Computed values

| Crystal | Space group | Functional | Result |
|---|---|---|---|
| Mo2BTeSe4 | P-3m1 | r2SCAN+D4 | calculated density 6.43 g/cm3 |
| TiPd<sub>7</sub> | Fm-3m | DFT-r2SCAN | calculated density 11.07 g/cm3; E<sub>hull</sub> (compound itself excluded from the hull) 72 meV atom⁻¹; cohesive energy 4.49 eV atom⁻¹; density of states at the Fermi level 1.00 per eV per atom |
| SbOF | P2<sub>1</sub>/c | r2SCAN+D4 | calculated density 5.18 g/cm3; E<sub>hull</sub> (compound itself excluded from the hull) 44 meV atom⁻¹ |
| TiWS | P4/nmm | DFT-r2SCAN | calculated density 8.89 g/cm3; cohesive energy 6.14 eV atom⁻¹; density of states at the Fermi level 0.508 per eV per atom |